Relaxed structures from a DFT study of N on S's site at the S core of the 30° Shockley partial in ZnS (F-43m)

They can include metastable forms and reference structures, such as a clean host or a free molecule. Learned potentials proposed many of the starting structures, and made any amorphous part.

The defect in the dipole's cell (NS287Zn288, charge +1), relaxed in r2SCAN:
576
Lattice="20.4859 -18.6917 0.9476 19.2474 18.6917 -1.1336 0 0 15.2456" pbc="T T T"
Zn 12.671 9.671 -0.466
Zn 25.9 9.765 -0.529
S 12.694 12.03 -0.464
S 25.903 12.08 -0.492
S 21.545 5.827 -0.366
Zn 17.107 6.57 -0.37
Zn 23.723 6.634 -0.426
S 17.1 8.914 -0.403
S 23.713 8.957 -0.445
Zn 19.3 9.702 -0.398
S 19.32 12.041 -0.379
Zn 14.912 12.793 -0.391
Zn 21.521 12.839 -0.407
Zn 21.59 3.497 -0.281
S 21.568 15.173 -0.343
Zn 17.184 15.932 -0.301
S 24.019 -0.4 -0.071
Zn 19.53 0.374 -0.099
Zn 26.146 0.443 -0.106
S 15.335 -3.454 0.145
S 22.006 -3.501 0.102
Zn 17.521 -2.712 0.111
Zn 24.196 -2.738 0.117
Zn 15.426 -5.765 0.249
S 28.753 -3.446 0.218
Zn 28.74 -5.833 0.304
Zn 11.041 -2.692 0.341
S 13.249 -6.597 0.401
Zn 8.86 -5.835 0.544
Zn 30.992 -2.779 0.538
S 8.858 -3.528 0.61
S 35.447 -3.55 0.625
Zn 4.527 -2.712 0.737
Zn 9.158 0.371 0.745
S 31.18 -0.4 0.808
S 37.782 -0.417 0.763
Zn 35.612 0.38 0.805
S 4.63 -0.377 0.856
Zn 2.452 0.408 0.915
S 35.751 2.709 0.983
S 9.331 2.695 1.147
Zn 4.838 3.52 1.069
Zn 31.469 3.611 1.113
S 31.445 5.908 1.183
Zn 7.12 6.605 1.21
Zn 29.254 0.632 1.314
S 29.254 2.878 1.345
Zn 11.602 3.356 1.397
S 11.566 5.744 1.392
Zn 27.015 6.694 1.354
S 13.778 8.898 1.447
S 27.012 9 1.368
Zn 24.818 12.87 1.425
S 18.234 5.814 1.546
S 24.848 5.859 1.477
Zn 13.77 6.539 1.484
Zn 20.423 6.601 1.537
S 20.413 8.936 1.508
Zn 15.986 9.675 1.499
Zn 22.605 9.736 1.466
S 16.013 12.024 1.514
S 22.62 12.065 1.491
Zn 18.222 12.812 1.53
S 16.098 2.698 1.599
S 22.723 2.717 1.633
Zn 18.282 3.474 1.63
Zn 24.873 3.542 1.553
S 18.276 15.153 1.595
Zn 20.488 15.958 1.574
S 14.072 -0.397 1.843
S 20.698 -0.399 1.819
S 27.325 -0.383 1.827
Zn 16.248 0.356 1.827
Zn 22.865 0.391 1.807
S 23.096 -15.948 2.013
S 18.668 -3.502 2.013
S 25.359 -3.486 2.039
Zn 20.851 -2.727 1.986
Zn 18.711 -15.175 2.059
S 18.766 -12.845 2.129
S 25.379 -12.83 2.1
Zn 20.972 -12.053 2.098
S 20.99 -9.719 2.121
Zn 23.193 -8.942 2.121
S 23.189 -6.601 2.092
Zn 18.735 -5.827 2.096
Zn 25.391 -5.84 2.124
Zn 27.567 -2.752 2.085
Zn 14.26 -2.697 2.074
Zn 14.407 -12.018 2.217
S 27.623 -9.73 2.174
Zn 16.58 -8.913 2.17
S 16.538 -6.592 2.151
S 29.853 -6.616 2.227
S 14.383 -9.704 2.265
Zn 29.843 -8.988 2.272
Zn 12.135 -5.786 2.307
S 12.07 -3.474 2.305
Zn 9.969 -8.919 2.393
S 9.95 -6.61 2.443
Zn 32.078 -5.889 2.385
S 32.115 -3.524 2.446
Zn 34.356 -2.776 2.533
Zn 7.822 -2.706 2.54
S 5.609 -3.496 2.629
S 7.968 -0.375 2.642
S 34.486 -0.426 2.697
Zn 5.789 0.41 2.744
Zn 32.355 0.428 2.736
Zn 38.902 0.39 2.672
S 1.351 -0.394 2.814
Zn 34.698 3.526 2.896
S 5.946 2.746 2.972
S 32.483 2.738 3
Zn 8.191 3.491 3.027
S 8.221 5.837 3.127
Zn 30.346 6.689 3.103
S 28.14 5.932 3.248
S 10.461 8.91 3.245
Zn 28.113 3.644 3.263
Zn 10.46 6.539 3.282
Zn 12.673 9.673 3.346
Zn 25.898 9.765 3.283
S 12.695 12.032 3.348
S 25.898 12.08 3.325
S 12.74 2.656 3.381
S 14.901 5.79 3.406
S 21.547 5.831 3.446
Zn 17.102 6.571 3.443
Zn 23.725 6.635 3.386
S 17.099 8.915 3.409
S 23.712 8.958 3.368
Zn 19.299 9.704 3.413
S 19.321 12.043 3.433
Zn 14.914 12.793 3.419
Zn 21.523 12.842 3.404
S 26.003 2.748 3.463
Zn 14.945 3.439 3.478
Zn 21.599 3.502 3.531
S 21.575 15.177 3.47
Zn 17.186 15.933 3.505
S 19.425 2.71 3.551
S 17.412 -0.401 3.747
S 24.014 -0.4 3.727
Zn 12.948 0.327 3.75
Zn 19.584 0.38 3.716
Zn 26.143 0.442 3.699
Zn 22.006 -15.17 3.925
S 22.002 -3.5 3.899
Zn 17.543 -2.726 3.912
Zn 24.193 -2.738 3.922
S 19.792 -15.967 3.955
S 22.067 -12.833 3.998
Zn 24.281 -12.055 4.007
Zn 17.682 -12.048 4.038
S 24.305 -9.711 4.029
Zn 19.882 -8.941 4.025
S 19.86 -6.61 3.999
S 26.526 -6.591 4.04
Zn 22.056 -5.837 3.987
S 15.36 -3.502 3.999
S 28.752 -3.447 4.029
S 15.478 -12.845 4.104
S 17.681 -9.722 4.064
Zn 26.519 -8.95 4.074
Zn 15.436 -5.82 4.068
Zn 28.74 -5.834 4.115
Zn 13.278 -8.915 4.176
S 13.24 -6.599 4.2
S 11.076 -9.696 4.285
Zn 30.992 -2.78 4.349
Zn 11.032 -2.707 4.274
Zn 8.853 -5.84 4.364
S 8.849 -3.529 4.442
S 35.448 -3.549 4.435
Zn 4.535 -2.708 4.548
S 31.178 -0.4 4.619
S 37.783 -0.416 4.564
Zn 9.042 0.405 4.591
Zn 35.613 0.382 4.611
S 11.087 -0.497 4.747
S 4.668 -0.371 4.657
Zn 2.478 0.405 4.718
S 35.75 2.712 4.791
Zn 4.839 3.517 4.88
Zn 31.466 3.603 4.922
S 9.28 2.725 4.96
S 31.443 5.899 4.992
Zn 7.117 6.612 5.029
Zn 29.249 0.627 5.123
S 29.251 2.873 5.155
Zn 11.548 3.358 5.232
S 11.558 5.74 5.217
Zn 27.017 6.69 5.165
S 27.011 8.996 5.179
Zn 24.81 12.867 5.24
S 24.849 5.859 5.288
Zn 13.764 6.532 5.299
Zn 20.422 6.602 5.349
S 13.775 8.891 5.26
S 20.409 8.935 5.32
Zn 15.983 9.673 5.312
Zn 22.601 9.734 5.278
S 16.01 12.021 5.325
S 22.614 12.064 5.305
Zn 18.219 12.81 5.341
S 16.102 2.692 5.416
S 22.73 2.718 5.444
Zn 18.29 3.478 5.444
Zn 24.879 3.543 5.365
S 18.231 5.814 5.358
S 18.27 15.152 5.404
Zn 20.48 15.958 5.38
S 20.729 -0.4 5.633
S 27.318 -0.384 5.635
Zn 22.891 0.394 5.62
Zn 16.338 0.362 5.668
S 23.1 -15.95 5.826
S 18.688 -3.51 5.815
S 25.354 -3.486 5.847
Zn 20.87 -2.73 5.795
S 14.187 -0.421 5.769
Zn 18.712 -15.172 5.865
S 18.762 -12.841 5.938
S 25.379 -12.832 5.912
Zn 20.97 -12.052 5.905
S 20.985 -9.717 5.931
Zn 23.191 -8.941 5.93
S 23.183 -6.599 5.901
Zn 18.747 -5.837 5.904
Zn 25.387 -5.841 5.934
Zn 27.563 -2.753 5.895
Zn 14.288 -2.73 5.933
Zn 14.409 -12.04 6.019
S 27.622 -9.726 5.99
Zn 16.588 -8.941 5.979
S 16.556 -6.622 5.961
S 29.853 -6.616 6.039
S 14.39 -9.73 6.055
Zn 29.843 -8.988 6.085
Zn 12.16 -5.854 6.144
Zn 9.969 -8.932 6.206
Zn 32.078 -5.889 6.196
S 12.116 -3.547 6.196
S 9.954 -6.622 6.258
S 32.115 -3.524 6.257
Zn 34.356 -2.775 6.343
Zn 7.807 -2.708 6.364
S 5.599 -3.497 6.451
S 7.927 -0.375 6.538
S 34.487 -0.425 6.505
Zn 32.355 0.426 6.546
Zn 38.895 0.391 6.474
S 1.343 -0.394 6.606
Zn 5.746 0.411 6.596
Zn 34.698 3.524 6.707
S 5.93 2.746 6.797
S 32.482 2.736 6.811
Zn 8.171 3.494 6.86
Zn 30.345 6.673 6.915
S 8.213 5.837 6.95
Zn 28.113 3.637 7.075
S 28.137 5.924 7.059
Zn 10.452 6.537 7.105
S 10.457 8.907 7.059
Zn 25.897 9.758 7.094
S 25.894 12.074 7.137
S 12.717 2.596 7.221
S 14.89 5.768 7.219
Zn 23.726 6.634 7.197
S 17.091 8.905 7.221
S 23.71 8.957 7.179
Zn 12.67 9.67 7.158
Zn 19.292 9.697 7.226
S 12.693 12.029 7.159
S 19.312 12.036 7.244
Zn 14.912 12.791 7.231
Zn 21.512 12.836 7.217
S 26.002 2.746 7.276
Zn 14.938 3.419 7.301
Zn 21.608 3.506 7.343
S 21.548 5.833 7.257
Zn 17.093 6.56 7.257
S 21.552 15.17 7.281
Zn 17.182 15.933 7.316
S 19.437 2.711 7.36
S 24.016 -0.4 7.549
Zn 19.641 0.386 7.54
Zn 26.145 0.44 7.515
S 17.485 -0.413 7.568
Zn 22.001 -15.167 7.733
S 22.004 -3.498 7.716
Zn 17.595 -2.738 7.73
Zn 24.196 -2.738 7.736
Zn 13.161 0.35 7.718
S 19.787 -15.965 7.764
S 22.063 -12.831 7.807
Zn 24.277 -12.052 7.815
S 24.302 -9.708 7.839
Zn 19.88 -8.94 7.838
S 19.859 -6.609 7.816
Zn 22.055 -5.836 7.801
S 15.427 -3.548 7.806
S 28.751 -3.445 7.839
S 15.476 -12.847 7.917
Zn 17.68 -12.049 7.852
S 17.678 -9.722 7.886
Zn 26.515 -8.947 7.888
S 26.524 -6.589 7.852
Zn 15.466 -5.864 7.886
Zn 28.738 -5.832 7.925
Zn 13.295 -8.988 7.981
S 13.286 -6.684 7.998
S 11.077 -9.715 8.096
Zn 8.852 -5.865 8.177
S 35.446 -3.551 8.246
Zn 11.055 -2.885 8.16
Zn 30.991 -2.78 8.16
S 8.839 -3.543 8.264
Zn 4.505 -2.713 8.362
S 31.181 -0.401 8.431
S 37.781 -0.415 8.371
Zn 35.611 0.382 8.421
S 4.596 -0.377 8.471
Zn 2.422 0.411 8.526
Zn 8.884 0.411 8.509
S 35.747 2.712 8.604
Zn 4.82 3.528 8.698
Zn 31.467 3.601 8.736
S 9.292 2.7 8.779
S 31.444 5.896 8.807
S 11.002 -0.566 8.935
Zn 29.252 0.627 8.938
Zn 7.11 6.611 8.852
S 29.252 2.872 8.969
S 11.555 5.721 9.03
Zn 27.015 6.683 8.977
S 27.007 8.988 8.99
Zn 11.589 3.338 9.113
S 24.847 5.857 9.1
Zn 13.76 6.526 9.115
S 13.771 8.885 9.07
S 20.406 8.932 9.131
Zn 15.979 9.667 9.125
Zn 22.598 9.727 9.091
S 16.006 12.017 9.137
S 22.604 12.055 9.116
Zn 24.8 12.85 9.054
S 16.114 2.685 9.225
Zn 24.879 3.541 9.178
S 18.231 5.813 9.168
Zn 20.422 6.599 9.161
Zn 18.213 12.807 9.154
S 18.261 15.149 9.217
Zn 20.469 15.956 9.196
S 22.73 2.718 9.259
Zn 18.296 3.478 9.253
S 27.321 -0.384 9.45
Zn 22.89 0.394 9.445
S 20.727 -0.396 9.477
Zn 16.423 0.364 9.481
S 23.083 -15.947 9.639
S 18.698 -3.507 9.65
Zn 20.878 -2.726 9.618
S 14.283 -0.462 9.586
Zn 18.708 -15.172 9.676
S 25.37 -12.825 9.725
Zn 20.968 -12.051 9.716
S 20.984 -9.716 9.743
Zn 23.189 -8.94 9.742
S 23.183 -6.598 9.713
Zn 18.75 -5.833 9.727
Zn 25.387 -5.839 9.747
S 25.355 -3.485 9.661
Zn 14.376 -2.785 9.735
Zn 27.564 -2.753 9.708
S 18.761 -12.842 9.751
Zn 14.412 -12.047 9.84
S 27.619 -9.727 9.803
Zn 16.587 -8.933 9.805
S 16.558 -6.611 9.806
S 29.851 -6.614 9.849
S 14.394 -9.738 9.887
Zn 29.838 -8.985 9.896
Zn 12.19 -5.991 9.929
S 12.232 -3.699 9.939
Zn 9.966 -8.953 10.018
Zn 32.077 -5.889 10.007
S 9.956 -6.643 10.066
S 32.114 -3.525 10.069
Zn 34.356 -2.776 10.155
Zn 7.757 -2.738 10.184
S 5.563 -3.517 10.258
S 34.489 -0.426 10.318
Zn 38.878 0.392 10.289
S 1.321 -0.395 10.425
S 7.761 -0.407 10.353
Zn 5.625 0.436 10.413
Zn 32.357 0.426 10.36
Zn 34.698 3.524 10.523
S 32.483 2.737 10.626
S 5.918 2.753 10.609
Zn 8.179 3.471 10.687
Zn 30.347 6.678 10.729
S 8.214 5.818 10.763
Zn 28.114 3.64 10.888
S 28.139 5.927 10.872
Zn 10.449 6.541 10.91
S 10.455 8.908 10.866
Zn 25.9 9.76 10.908
S 25.903 12.077 10.944
S 12.782 2.549 11.027
S 14.898 5.776 11.026
Zn 23.725 6.633 11.01
S 17.093 8.905 11.033
S 23.712 8.956 10.99
Zn 12.669 9.669 10.968
Zn 19.293 9.696 11.039
S 12.692 12.028 10.969
Zn 14.911 12.791 11.043
Zn 21.509 12.833 11.03
S 11.097 -0.59 11.077
S 26.004 2.747 11.089
Zn 14.946 3.426 11.12
S 21.546 5.83 11.068
Zn 17.098 6.56 11.071
S 19.31 12.034 11.056
S 21.544 15.167 11.093
Zn 17.18 15.932 11.131
S 19.429 2.709 11.173
Zn 21.6 3.501 11.156
Zn 26.149 0.441 11.33
S 17.425 -0.394 11.442
S 24.021 -0.399 11.367
Zn 19.586 0.382 11.377
Zn 21.99 -15.163 11.549
S 22.007 -3.499 11.537
Zn 17.577 -2.712 11.548
S 19.779 -15.965 11.577
S 22.059 -12.828 11.619
Zn 24.272 -12.049 11.631
S 19.863 -6.609 11.635
Zn 22.058 -5.836 11.616
Zn 24.198 -2.738 11.552
S 15.477 -12.847 11.74
Zn 17.681 -12.049 11.667
S 17.681 -9.723 11.704
S 24.301 -9.706 11.651
Zn 19.881 -8.939 11.654
Zn 26.514 -8.946 11.701
S 26.524 -6.588 11.664
Zn 15.453 -5.8 11.723
Zn 28.738 -5.832 11.738
S 15.407 -3.486 11.682
S 28.752 -3.445 11.652
Zn 13.352 0.205 11.665
Zn 13.299 -8.975 11.813
S 13.29 -6.673 11.841
Zn 11.081 -2.893 11.786
S 11.082 -9.71 11.911
Zn 8.861 -5.853 11.989
S 8.86 -3.532 12.048
Zn 30.992 -2.779 11.972
S 35.444 -3.551 12.059
Zn 4.496 -2.718 12.18
S 31.182 -0.4 12.243
S 37.78 -0.416 12.192
Zn 8.992 0.365 12.199
Zn 35.61 0.381 12.237
S 4.556 -0.383 12.299
Zn 2.395 0.415 12.35
S 35.747 2.711 12.419
Zn 4.818 3.53 12.517
Zn 31.469 3.606 12.549
S 9.349 2.653 12.569
S 31.445 5.902 12.621
Zn 7.112 6.606 12.663
Zn 29.255 0.63 12.751
S 29.254 2.875 12.782
S 11.561 5.74 12.825
Zn 27.018 6.695 12.789
S 27.019 9.002 12.801
Zn 11.637 3.363 12.864
S 24.851 5.861 12.912
Zn 13.768 6.534 12.92
S 13.774 8.894 12.88
S 20.407 8.926 12.942
Zn 15.982 9.672 12.935
Zn 22.599 9.727 12.901
S 16.008 12.021 12.949
S 22.611 12.057 12.925
Zn 24.808 12.859 12.861
S 16.082 2.648 13.031
Zn 24.877 3.544 12.989
S 18.225 5.792 12.979
Zn 20.412 6.589 12.972
Zn 18.216 12.809 12.966
S 18.265 15.15 13.031
Zn 20.474 15.956 13.013
S 22.728 2.719 13.07
Zn 18.257 3.441 13.063
N 14.173 -0.418 13.307
S 20.722 -0.4 13.285
S 27.325 -0.383 13.264
Zn 15.996 0.253 13.274
Zn 22.882 0.395 13.256
Zn 20.864 -2.73 13.433
S 23.078 -15.944 13.451
Zn 18.707 -15.172 13.492
S 25.37 -12.824 13.537
Zn 20.968 -12.051 13.532
S 23.186 -6.598 13.527
Zn 18.746 -5.822 13.54
S 18.685 -3.501 13.469
S 25.358 -3.485 13.475
Zn 27.566 -2.752 13.521
Zn 14.263 -2.361 13.483
S 18.762 -12.842 13.565
S 20.987 -9.717 13.557
S 27.621 -9.731 13.613
Zn 16.586 -8.925 13.617
Zn 23.191 -8.94 13.556
S 16.557 -6.606 13.615
Zn 25.389 -5.839 13.559
Zn 14.411 -12.034 13.659
S 14.392 -9.725 13.717
Zn 29.84 -8.987 13.707
S 29.852 -6.615 13.66
Zn 12.19 -5.821 13.725
S 12.188 -3.521 13.689
Zn 9.977 -8.917 13.827
Zn 32.077 -5.89 13.818
S 9.978 -6.606 13.873
S 32.115 -3.525 13.88
Zn 34.356 -2.776 13.968
Zn 7.794 -2.705 13.984
S 5.589 -3.509 14.058
S 7.845 -0.386 14.082
S 34.489 -0.426 14.132
Zn 38.883 0.39 14.11
Zn 5.701 0.416 14.183
Zn 32.358 0.428 14.172
S 1.326 -0.396 14.257
Zn 34.698 3.527 14.336
S 5.939 2.746 14.406
S 32.484 2.739 14.438
Zn 8.206 3.444 14.47
Zn 30.348 6.694 14.539
S 8.224 5.805 14.56
Zn 28.114 3.646 14.699
S 28.141 5.934 14.683
Zn 10.455 6.537 14.717
S 10.457 8.907 14.677
S 12.779 2.627 14.794
S 14.907 5.797 14.837
Zn 13.162 0.224 14.86
S 26.004 2.749 14.9
Zn 14.952 3.448 14.899
S 10.991 -0.513 14.986
S 19.417 2.706 14.983
S 17.359 -0.398 15.165
S 19.783 -15.967 15.39
Zn 21.994 -15.166 15.364
S 22.062 -12.83 15.433
Zn 24.275 -12.051 15.445
S 19.863 -6.609 15.445
Zn 22.058 -5.836 15.428
Zn 17.682 -12.047 15.479
S 17.683 -9.721 15.514
S 24.304 -9.708 15.463
Zn 19.883 -8.938 15.465
Zn 26.517 -8.946 15.51
S 26.527 -6.589 15.475
S 15.478 -12.844 15.553
Zn 13.282 -8.91 15.619
S 11.08 -9.692 15.721
